r²SCAN gives an O atom (bonded to 3 Ga; to 2 Ga without the defect; 3.92 Å from the defect) at interstitial H (charge -1; as a hydroxyl; nearest metals Ga at 2.2 Å, Ga at 2.3 Å, Ga at 2.3 Å, Ga at 2.6 Å and Ga at 2.7 Å) in amorphous In-Ga oxide (In:Ga = 1:5) (remark: not checked against measurements; a learned potential made the glass; metals trap two of the electrons, and in HSE06 such forms are almost never as stable as charge +1; includes a lasting rearrangement of the glass; without the cell's charged background, about 0.2 eV higher per unit of positive charge; with the core hole its sign may differ) an O 1s binding energy shift without final-state effects, relative to the O average in the defect-free film of 0.24 eV and an initial-state O 1s core-level binding energy shift relative to the same atom in the defect-free structure of 1.03 eV.

r²SCAN gives an O atom (bonded to 1 In and 3 Zn; 3.23 Å from the defect) at an O vacancy with one H 4.6 Å away (charge -1; as H on metal; the missing O was bonded to 3 In and 1 Zn; the metals nearest to the vacant site are In at 1.7 Å, In at 2.3 Å, In at 2.5 Å, In at 2.5 Å and Zn at 3.5 Å) in a-InZnO (In:Zn = 1:1) (remark: not checked against measurements; a learned potential made the glass; it may ionize in a larger cell; metals trap two of the electrons, and in HSE06 such forms are almost never as stable as charge +1; without the cell's charged background, about 0.2 eV higher per unit of positive charge; with the core hole its sign may differ) an O 1s binding energy shift without final-state effects, relative to the O average in the defect-free film of -0.23 eV and an initial-state O 1s core-level binding energy shift relative to the same atom in the defect-free structure of 0.10 eV.

r²SCAN predicts that an O atom (bonded to 3 In and 1 Ga; 3.65 Å from the defect) at interstitial H (charge -1; as a hydroxyl; nearest metals Zn at 2.4 Å, In at 2.5 Å, Zn at 2.7 Å, In at 2.8 Å and In at 3.0 Å) in amorphous InGaZnO_x (In/Ga/Zn molar ratio 4/1/1) (remark: not checked against measurements; a learned potential made the glass; it may ionize in a larger cell; metals trap two of the electrons, and in HSE06 such forms are almost never as stable as charge +1; without the cell's charged background, about 0.2 eV higher per unit of positive charge; with the core hole its sign may differ) has an O 1s binding energy shift without final-state effects, relative to the O average in the defect-free film of 0.28 eV and an initial-state O 1s core-level binding energy shift relative to the same atom in the defect-free structure of -0.05 eV.

r²SCAN predicts that an O atom (bonded to 2 Ga and 1 Zn; 3.28 Å from the defect) at an O vacancy (charge +2; the missing O was bonded to 2 Ga and 1 Zn; nearest metals Zn at 2.0 Å, Ga at 2.4 Å, Ga at 3.0 Å, Zn at 3.5 Å and In at 3.6 Å) in amorphous In-Ga-Zn oxide (In:Ga:Zn = 1:4:1) (remark: not checked against measurements; a learned potential made the glass; without the cell's charged background, about 0.2 eV higher per unit of positive charge; with the core hole its sign may differ) has an O 1s binding energy shift without final-state effects, relative to the O average in the defect-free film of 0.41 eV and an initial-state O 1s core-level binding energy shift relative to the same atom in the defect-free structure of 0.33 eV.

r²SCAN predicts that an O atom (bonded to 2 In and 1 Zn; to 3 In and 1 Zn without the defect; 2.74 Å from the defect) at an O vacancy holding one H (charge -1; as H on metal; the missing O was bonded to 3 In and 1 Zn; nearest metals Zn at 1.7 Å, In at 1.9 Å, In at 2.0 Å, In at 2.4 Å and Ga at 3.7 Å) in amorphous InGaZnO_x (In/Ga/Zn molar ratio 2/1/1) (remark: not checked against measurements; a learned potential made the glass; it may ionize in a larger cell; metals trap two of the electrons, and in HSE06 such forms are almost never as stable as charge +1; without the cell's charged background, about 0.2 eV higher per unit of positive charge; with the core hole its sign may differ) has an O 1s binding energy shift without final-state effects, relative to the O average in the defect-free film of -0.25 eV and an initial-state O 1s core-level binding energy shift relative to the same atom in the defect-free structure of -0.18 eV.

r²SCAN predicts that an O atom (bonded to 2 Ga and 2 Zn; 3.25 Å from the defect) at an O vacancy (charge +2; the missing O was bonded to 4 Zn; nearest metals Zn at 2.1 Å, Zn at 2.6 Å, Zn at 2.8 Å, Zn at 2.9 Å and Ga at 3.5 Å) in amorphous InGaZnO_x (In/Ga/Zn molar ratio 1/3/6) (remark: not checked against measurements; a learned potential made the glass; without the cell's charged background, about 0.2 eV higher per unit of positive charge; with the core hole its sign may differ) has an O 1s binding energy shift without final-state effects, relative to the O average in the defect-free film of 0.57 eV and an initial-state O 1s core-level binding energy shift relative to the same atom in the defect-free structure of 0.21 eV.

r²SCAN gives an O atom (bonded to 4 In; 3.49 Å from the defect) at an O vacancy with one H 2.8 Å away (charge -1; as H on metal; the missing O was bonded to 3 In and 1 Ga; the metals nearest to the vacant site are Ga at 1.4 Å, In at 2.0 Å, In at 2.5 Å, In at 3.6 Å and Ga at 3.9 Å) in amorphous InGaZnO_x (In/Ga/Zn molar ratio 3/1/1) (remark: not checked against measurements; a learned potential made the glass; metals trap two of the electrons, and in HSE06 such forms are almost never as stable as charge +1; without the cell's charged background, about 0.2 eV higher per unit of positive charge; with the core hole its sign may differ) an O 1s binding energy shift without final-state effects, relative to the O average in the defect-free film of -0.46 eV and an initial-state O 1s core-level binding energy shift relative to the same atom in the defect-free structure of 0.03 eV.

r²SCAN gives an O atom (bonded to 2 In and 1 Ga; 3.31 Å from the defect) at an O vacancy holding two H (charge +2; as one H on metal and a hydroxyl; the missing O was bonded to 3 Ga; nearest metals Ga at 2.0 Å, Ga at 2.1 Å, Ga at 2.3 Å, Ga at 2.8 Å and Ga at 3.1 Å) in a-InGaO (In:Ga = 1:2) (remark: not checked against measurements; a learned potential made the glass; without the cell's charged background, about 0.2 eV higher per unit of positive charge; with the core hole its sign may differ) an O 1s binding energy shift without final-state effects, relative to the O average in the defect-free film of 0.09 eV and an initial-state O 1s core-level binding energy shift relative to the same atom in the defect-free structure of -0.15 eV.

r²SCAN predicts that an O atom (bonded to 1 In and 2 Zn; 3.09 Å from the defect) at interstitial H (charge -1; as a hydroxyl; nearest metals Zn at 2.5 Å, In at 2.7 Å, In at 2.8 Å, In at 3.0 Å and Zn at 3.1 Å) in amorphous InGaZnO_x (In/Ga/Zn molar ratio 2/1/2) (remark: not checked against measurements; a learned potential made the glass; metals trap two of the electrons, and in HSE06 such forms are almost never as stable as charge +1; includes a lasting rearrangement of the glass; without the cell's charged background, about 0.2 eV higher per unit of positive charge; with the core hole its sign may differ) has an O 1s binding energy shift without final-state effects, relative to the O average in the defect-free film of -0.40 eV and an initial-state O 1s core-level binding energy shift relative to the same atom in the defect-free structure of -0.24 eV.

r²SCAN predicts that an O atom (bonded to 1 In, 1 Ga and 1 Zn; 3.55 Å from the defect) at interstitial H (charge -1; as H on metal; nearest metals Zn at 1.7 Å, Zn at 2.0 Å, In at 2.4 Å, In at 2.8 Å and Ga at 3.6 Å) in amorphous In-Ga-Zn oxide (In:Ga:Zn = 2:3:1) (remark: not checked against measurements; a learned potential made the glass; usually not the lowest form at this charge; includes a lasting rearrangement of the glass; without the cell's charged background, about 0.2 eV higher per unit of positive charge; with the core hole its sign may differ) has an O 1s binding energy shift without final-state effects, relative to the O average in the defect-free film of -0.88 eV and an initial-state O 1s core-level binding energy shift relative to the same atom in the defect-free structure of -0.08 eV.

r²SCAN gives an O atom (bonded to 3 In and 1 Ga; 3.48 Å from the defect) at an O vacancy (charge 0; the missing O was bonded to 1 In and 2 Ga; nearest metals Ga at 1.7 Å, Ga at 2.0 Å, In at 2.4 Å, In at 2.9 Å and Ga at 3.7 Å) in a-InGaO (In:Ga = 2:1) (remark: not checked against measurements; a learned potential made the glass; it may ionize in a larger cell; with the core hole its sign may differ) an O 1s binding energy shift without final-state effects, relative to the O average in the defect-free film of 0.30 eV and an initial-state O 1s core-level binding energy shift relative to the same atom in the defect-free structure of -0.09 eV.

r²SCAN gives an O atom (bonded to 4 Zn; 3.59 Å from the defect) at an O vacancy (charge +2; the missing O was bonded to 2 In and 2 Zn; nearest metals In at 2.4 Å, In at 2.5 Å, Zn at 2.5 Å, Zn at 2.9 Å and Zn at 2.9 Å) in a-InZnO (In:Zn = 1:3) (remark: not checked against measurements; a learned potential made the glass; without the cell's charged background, about 0.2 eV higher per unit of positive charge; with the core hole its sign may differ) an O 1s binding energy shift without final-state effects, relative to the O average in the defect-free film of -0.03 eV and an initial-state O 1s core-level binding energy shift relative to the same atom in the defect-free structure of -0.02 eV.

r²SCAN predicts that an O atom (bonded to 1 In, 1 Ga and 1 Zn; 3.81 Å from the defect) at an O vacancy holding one H (charge -1; as H on metal; the missing O was bonded to 2 In and 1 Zn; nearest metals In at 1.8 Å, In at 1.9 Å, Zn at 2.2 Å, Ga at 3.3 Å and Zn at 3.5 Å) in amorphous InGaZnO4 (cooled at 3 K/ps) (remark: not checked against measurements; a learned potential made the glass; it may ionize in a larger cell; metals trap two of the electrons, and in HSE06 such forms are almost never as stable as charge +1; without the cell's charged background, about 0.2 eV higher per unit of positive charge; with the core hole its sign may differ) has an O 1s binding energy shift without final-state effects, relative to the O average in the defect-free film of -0.32 eV and an initial-state O 1s core-level binding energy shift relative to the same atom in the defect-free structure of -0.07 eV.

r²SCAN gives an O atom (bonded to 1 In and 3 Zn; 3.04 Å from the defect) at an O vacancy (charge +2; the missing O was bonded to 2 In and 2 Zn; nearest metals In at 2.4 Å, In at 2.5 Å, Zn at 2.6 Å, Zn at 2.6 Å and Zn at 3.4 Å) in amorphous In-Zn oxide (In:Zn = 1:5) (remark: not checked against measurements; a learned potential made the glass; without the cell's charged background, about 0.2 eV higher per unit of positive charge; with the core hole its sign may differ) an O 1s binding energy shift without final-state effects, relative to the O average in the defect-free film of 0.08 eV and an initial-state O 1s core-level binding energy shift relative to the same atom in the defect-free structure of 0.30 eV.

r²SCAN predicts that an O atom (bonded to 4 In; 3.49 Å from the defect) at an O vacancy with one H 2.3 Å away (charge -1; as H on metal; the missing O was bonded to 1 In and 2 Zn; the metals nearest to the vacant site are Zn at 1.5 Å, Zn at 1.6 Å, In at 1.8 Å, In at 3.0 Å and In at 3.7 Å) in a-InZnO (In:Zn = 5:1) (remark: not checked against measurements; a learned potential made the glass; it may ionize in a larger cell; metals trap two of the electrons, and in HSE06 such forms are almost never as stable as charge +1; without the cell's charged background, about 0.2 eV higher per unit of positive charge; with the core hole its sign may differ) has an O 1s binding energy shift without final-state effects, relative to the O average in the defect-free film of -0.12 eV and an initial-state O 1s core-level binding energy shift relative to the same atom in the defect-free structure of -0.23 eV.

r²SCAN predicts that an O atom (bonded to 2 In and 1 Ga; 3.34 Å from the defect) at an O vacancy (charge 0; the missing O was bonded to 3 Ga; nearest metals Ga at 1.6 Å, Ga at 2.5 Å, Zn at 2.6 Å, Ga at 2.6 Å and Ga at 3.3 Å) in amorphous InGaZnO_x (In/Ga/Zn molar ratio 1/3/2) (remark: not checked against measurements; a learned potential made the glass; with the core hole its sign may differ) has an O 1s binding energy shift without final-state effects, relative to the O average in the defect-free film of -0.45 eV and an initial-state O 1s core-level binding energy shift relative to the same atom in the defect-free structure of 0.10 eV.

r²SCAN gives an O atom (bonded to 1 Ga and 3 Zn; 2.14 Å from the defect) at interstitial H (charge -1; as a hydroxyl; nearest metals Zn at 2.4 Å, Zn at 2.4 Å, Zn at 2.5 Å, Ga at 2.6 Å and Zn at 2.8 Å) in a-GaZnO (Ga:Zn = 1:5) (remark: not checked against measurements; a learned potential made the glass; metals trap two of the electrons, and in HSE06 such forms are almost never as stable as charge +1; without the cell's charged background, about 0.2 eV higher per unit of positive charge; with the core hole its sign may differ) an O 1s binding energy shift without final-state effects, relative to the O average in the defect-free film of 0.23 eV and an initial-state O 1s core-level binding energy shift relative to the same atom in the defect-free structure of 0.09 eV.

r²SCAN gives an O atom (bonded to 3 In; 2.80 Å from the defect) at an O vacancy holding one H (charge +1; as H on metal; the missing O was bonded to 4 In; nearest metals In at 2.1 Å, In at 2.1 Å, In at 2.5 Å, In at 2.9 Å and Zn at 3.7 Å) in amorphous InGaZnO_x (In/Ga/Zn molar ratio 10/1/1) (remark: not checked against measurements; a learned potential made the glass; without the cell's charged background, about 0.2 eV higher per unit of positive charge; with the core hole its sign may differ) an O 1s binding energy shift without final-state effects, relative to the O average in the defect-free film of 0.01 eV and an initial-state O 1s core-level binding energy shift relative to the same atom in the defect-free structure of 0.13 eV.

r²SCAN predicts that an O atom (bonded to 2 Ga and 1 Zn; to 2 Ga without the defect; 3.32 Å from the defect) at an O vacancy holding one H (charge +1; as H on metal; the missing O was bonded to 2 Ga and 1 Zn; nearest metals Ga at 2.1 Å, Zn at 2.4 Å, Ga at 2.5 Å, Ga at 2.6 Å and Zn at 3.2 Å) in amorphous Ga-Zn oxide (Ga:Zn = 2:1) (remark: not checked against measurements; a learned potential made the glass; without the cell's charged background, about 0.2 eV higher per unit of positive charge; with the core hole its sign may differ) has an O 1s binding energy shift without final-state effects, relative to the O average in the defect-free film of -0.08 eV and an initial-state O 1s core-level binding energy shift relative to the same atom in the defect-free structure of 0.34 eV.

r²SCAN gives an O atom (bonded to 2 In and 2 Zn; 3.08 Å from the defect) at an O vacancy holding two H (charge +2; as one H on metal and a hydroxyl; the missing O was bonded to 3 In and 1 Zn; nearest metals In at 2.0 Å, Zn at 2.3 Å, In at 2.4 Å, In at 2.8 Å and Zn at 2.8 Å) in amorphous InGaZnO_x (In/Ga/Zn molar ratio 2/1/3) (remark: not checked against measurements; a learned potential made the glass; without the cell's charged background, about 0.2 eV higher per unit of positive charge; with the core hole its sign may differ) an O 1s binding energy shift without final-state effects, relative to the O average in the defect-free film of 0.37 eV and an initial-state O 1s core-level binding energy shift relative to the same atom in the defect-free structure of 0.08 eV.

r²SCAN predicts that an O atom (bonded to 3 Ga; 3.41 Å from the defect) at interstitial H (charge -1; as a hydroxyl; nearest metals Ga at 2.3 Å, Ga at 2.6 Å, In at 2.6 Å, Ga at 2.7 Å and In at 2.7 Å) in a-InGaO (In:Ga = 1:1) (remark: not checked against measurements; a learned potential made the glass; metals trap two of the electrons, and in HSE06 such forms are almost never as stable as charge +1; includes a lasting rearrangement of the glass; without the cell's charged background, about 0.2 eV higher per unit of positive charge; with the core hole its sign may differ) has an O 1s binding energy shift without final-state effects, relative to the O average in the defect-free film of 0.36 eV and an initial-state O 1s core-level binding energy shift relative to the same atom in the defect-free structure of 0.02 eV.

r²SCAN predicts that an O atom (bonded to 2 In and 2 Zn; 2.84 Å from the defect) at interstitial H (charge -1; as H on metal; nearest metals Zn at 1.7 Å, In at 1.9 Å, Zn at 2.6 Å, In at 3.2 Å and In at 3.3 Å) in amorphous In-Ga-Zn oxide (In:Ga:Zn = 5:1:3) (remark: not checked against measurements; a learned potential made the glass; usually not the lowest form at this charge; includes a lasting rearrangement of the glass; without the cell's charged background, about 0.2 eV higher per unit of positive charge; with the core hole its sign may differ) has an O 1s binding energy shift without final-state effects, relative to the O average in the defect-free film of -0.42 eV and an initial-state O 1s core-level binding energy shift relative to the same atom in the defect-free structure of -0.16 eV.

r²SCAN predicts that an O atom (bonded to 1 Ga and 2 Zn; 3.72 Å from the defect) at an O vacancy holding one H (charge -1; as H on metal; the missing O was bonded to 1 Ga and 3 Zn; nearest metals Zn at 1.7 Å, Ga at 1.7 Å, Zn at 1.8 Å, Zn at 2.1 Å and Zn at 3.7 Å) in a-GaZnO (Ga:Zn = 1:1) (remark: not checked against measurements; a learned potential made the glass; it may ionize in a larger cell; metals trap two of the electrons; without the cell's charged background, about 0.2 eV higher per unit of positive charge; with the core hole its sign may differ) has an O 1s binding energy shift without final-state effects, relative to the O average in the defect-free film of -0.21 eV and an initial-state O 1s core-level binding energy shift relative to the same atom in the defect-free structure of -0.11 eV.

r²SCAN gives an O atom (bonded to 3 Ga; 2.59 Å from the defect) at interstitial H (charge +1; as a hydroxyl; nearest metals Ga at 2.5 Å, Ga at 2.5 Å, Ga at 2.7 Å, Ga at 2.9 Å and Ga at 3.1 Å) in amorphous Ga$_2$O$_3$ (remark: not checked against measurements; a learned potential made the glass; without the cell's charged background, about 0.2 eV higher per unit of positive charge; with the core hole its sign may differ) an O 1s binding energy shift without final-state effects, relative to the O average in the defect-free film of -0.21 eV and an initial-state O 1s core-level binding energy shift relative to the same atom in the defect-free structure of -0.16 eV.